Computed values

| compound | case | method | remark | result |
|---|---|---|---|---|
| two-step (AB) thermal ALD of Ir on single-crystal Ir(111), A = IrCl(CO)3, B = H2O2 | doses: 10 Pa for 2 s then 100 Pa for 10 s, with 5 s purges | a mean-field microkinetic model on r2SCAN+rVV10//rev-vdW-DF2 (worse than guessing on published processes) | this model missed its lab check; the model has no sink for the precursor's carbon, so any that stays limits growth; no growth of Ir, with solid IrO2 favoured; that may be false, as this functional puts deposition too far uphill | net Ir deposition per ALD cycle at 200 °C 0.00 atoms/nm² |
| thermal ALD of IrSi on Si-terminated IrSi(011) (axes b < a < c) from IrCl3, then SiH3N(CH3)2 | doses: 10 Pa for 2 s then 100 Pa for 10 s, with 5 s purges | a mean-field microkinetic model on rev-vdW-DF2 (worse than guessing on published processes) | this model missed its lab check; growth from the precursor alone may be false; some by-products' volatility is assumed; saturation is unsure, as dense layers rebuild the surface; unlimited, CVD-like growth from an endless supply of gas, off the film's composition; the amount may depend on the film's assumed reach; growth may be false, as a reactant would probably just condense | net Ir deposition per ALD cycle at 200 °C 5.8 atoms/nm²; net Si deposition per ALD cycle at 200 °C 9.7 atoms/nm² |